When diffusion of the pair of substitutional Ge and a vacancy on Si sites along the Σ5 (001) twist grain boundary in diamond-cubic Si (charge state 0) is calculated with r²SCAN (remark: not checked against measurements), the energy of the segregated defect minus that of the same defect in bulk Si is -2.39 eV.